DFT results

| crystal | case | functional | workfunction [eV] |
|---|---|---|---|
| C15 YIr2 | (100) face, terminated by 2 Ir, with Y beneath | r2SCAN meta-GGA | 4.64 |